r²SCAN+D3(BJ)-ATM predicts that tetragonal Pt2AuZn3 [P4/mmm, #123] (at 1.5 GPa) has a N(E) within ~0.2 eV of EF of 0.246 states/eV per atom.

GGA-PBEsol gives orthorhombic SiZr2TiO8 [Cmm2, #35] a theoretical min. direct gap of 2.192 eV.

DFT-LDA predicts that cubic Ca2Ru [Fm-3m, #225] has a V/N of 24.7 A^3/atom.

GGA-PBEsol predicts that triclinic ordered Cd0.25Hg0.75HBr [P1, #1] has an avg. distance from Cd to its 4 NNs of 2.667 angstrom.

PBEsol+D3(BJ) gives tetragonal Na2CdSiSe4 [I-4, #82] (remark: doubtful: it includes the strain energy of another functional's geometry) a formation energy of -0.70 eV/atom.

PET-MAD-S 1.6+D3(BJ) (machine-learned potential) gives cubic Ba2ZrSnO6 [Fm-3m, #225] a directionally averaged lattice thermal conductivity κL at 300 K of 10.08 W/(m·K) and a direction-averaged lattice contribution to the thermal conductivity at 300 K with every element isotopically pure of 10.23 W/(m·K).

PBEsol+SOC gives Mn4Al3Si [P4/mmm] (+2.25% biaxial strain in the (001) plane) a N(E) within ~0.2 eV of EF of 0.880 states/eV per atom, a largest local magnetic moment (spin contribution) of 1.937 μB and a largest magnitude of the atomic orbital moment μL of 0.047 μB.

rev-vdW-DF2 gives monoclinic ordered AlSe0.5S0.5 [Cm, #8] a directional harmonic mean hole mass ⟨1/mh*⟩⁻¹ of 0.470 m₀, a Hill-averaged shear modulus GH of 14.62 GPa, an isotropic Young's modulus in the Voigt–Reuss–Hill (VRH) scheme of 36.28 GPa and a νH of 0.240.

r²SCAN gives triclinic ZnTiO3 [P-1, #2] (ε_biax = +2% in the (001) plane) a frequency of the lowest Γ-point optical mode (negative values denote imaginary frequencies) of 68.97 cm^-1, a mean electronic dielectric constant ε∞ of 3.727 and a direction-averaged n(0) of 1.931.

MVS predicts that orthorhombic ordered Sr3Si0.5Ge0.5O [Imm2, #44] has a theoretical min. direct gap of 0.693 eV.

Measurements on SiC (3C, F-43m) find a Debye temperature of 1200 K. PET-OMAD-S (machine-learned potential) gives 2H-SiC [P63mc] (started as wurtzite) a Debye temperature (elastic) of 1143 K.

r²SCAN+D3(BJ)+SOC gives rhombohedral ordered In0.2Sc0.2Al0.6N [R3m, #160] (+2.4% uniaxial strain parallel to [0001]) a total energy per atom referenced to zero strain of 7.426 meV per atom and a uniaxial tensile stress (negative in compression) of 8.232 GPa.

GGA-PBEsol gives MgCu2SiSSe3 [Cm] a transverse acoustic velocity vT in polycrystalline form of 2.380 km s⁻¹ and a Debye temperature (elastic) of 289.9 K.

As measured, YVO4 (I41/amd) has a = 7.119, c = 6.293 Å (zircon type, X-ray diffraction) and a density of 4.22 g/cm³ (298 K). r²SCAN predicts that zircon-type YVO4 has a unit-cell parameter a of 7.131 angstrom, a cell parameter along the c axis of 6.296 angstrom, a ρ of 4.229 g/cm³ and a mean nearest-neighbour (NN) spacing of 1.810 angstrom.

GGA-PBEsol gives monoclinic N2Se3O2 [C2/c, #15] (remark: doubtful: it includes the strain energy of another functional's geometry) a formation energy of 0.23 eV/atom.

GGA-PBEsol predicts that Sc4SnN2Se [P-6m2] (on the lattice of Sc4SnC2Se) has a basal-plane resistivity due to electron-phonon scattering at 300 K of 20.23 μΩ cm, a λe-ph of 0.306 and an electronic mean free path at T = 300 K of 6.734 nm.

r²SCAN predicts that rhombohedral RuCo2Ni2 [R-3m, #166] (ε_biax = -0.8% in the (0001) plane) has a unit-cell parameter a of 2.516 angstrom, a cell parameter along the c axis of 30.83 angstrom, a ρ of 9.917 g/cm³, a mean nearest-neighbour (NN) spacing of 2.477 angstrom, a shortest Ru–neighbor distance in the first coordination shell of 2.516 angstrom and a largest Ru–ligand distance in the first coordination shell of 2.581 angstrom.

MS1 predicts that trigonal CaRh2O6 [P-31m, #162] has a spin polarization P close to the Fermi level of -99.65 % and a largest local magnetic moment (spin contribution) of 0.897 μB.

PET-MAD-S 1.6 (machine-learned potential) gives wurtzite BeS [P63mc, #186] (ε_biax = +1% in the (0001) plane) a V/N of 14.7 A^3/atom.

MACE-MPA-0 (machine-learned potential) predicts that CaZn4O5 [C2/m] has an incompressibility of 143 GPa.

GGA-PBEsol gives monoclinic Ca5NbO6 [C2/m, #12] a V/N of 12.7 A^3/atom.

WC predicts that tetragonal Ta3Nb4 [I4/mmm, #139] ((001) biaxial strain, ε∥ = -2.4%, ε⊥ = 0) has a N(E) within ~0.2 eV of EF of 1.429 states/eV per atom.

r²SCAN+SOC gives tetragonal BeCuGe2As4 [I-42m, #121] (remark: doubtful: it includes the strain energy of another functional's geometry) a formation energy of -0.11 eV/atom.

PBEsol+SOC predicts that tetragonal LaCoIn5 [P4/mmm, #123] has a theoretical electronic band gap of 0.00 eV.